Calculated properties

Within DD-PBE0, interstitial O in loosely packed, low-density amorphous InGaZnO4 (5.53 g/cm³) (at a site where it rests at charge 0 as a peroxide ion, with O bonded to Zn at 2.05 Å, Zn at 2.05 Å, Zn at 2.35 Å, and O bonded to Zn at 2.14 Å, In at 2.20 Å, In at 2.26 Å) (remark: a learned potential made the glass; not checked against measurements, and a related check on crystals missed; a single hole may be bound too weakly; one site in one model) is found to have a (0/-) CTL below the CBM of 1.25 eV, a (-/2-) CTL below the CBM of 1.66 eV, a (0/-) CTL above the VBM of 2.42 eV and a (-/2-) CTL above the VBM of 2.02 eV.